First-principles data

Task: estimate the HSE06 ΔSCF on r²SCAN geometries result for an In atom (with a share of the trapped electrons; neighbours O at 2.14, 2.20, 2.20 and 2.47 Å; nearest metal Ga at 2.60 Å; 1.71 Å from the defect) at an O vacancy (charge 0; the missing O was bonded to 1 In and 2 Ga; nearest metals Ga at 1.5 Å, In at 1.7 Å, Ga at 2.5 Å, Zn at 3.3 Å and In at 3.4 Å) in low-density a-InGaZnO4 (ρ = 5.53 g/cm³) (remark: not checked against measurements; a learned potential made the glass).
Answer: In 3d BE shift vs. mean In BE of the defect-free film -0.33 eV